According to PBEsol, a nanosheet of Pb₂SeTe (on the lattice of Sn2SeTe) has a mean distance to the nearest neighbour of 2.912 Å, a height between the outermost atoms of 3.186 Å and a mean distance from the Pb site to its first shell of neighbours of 3.010 Å.

At the PBEsol level, Cu₉Mn₂Sb (P4/mmm, tetragonal) (on the lattice of Mn2Ni9Sb) shows a mean distance to the nearest neighbour of 2.476 Å and a mean distance from the Cu site to its 12 nearest neighbours of 2.523 Å.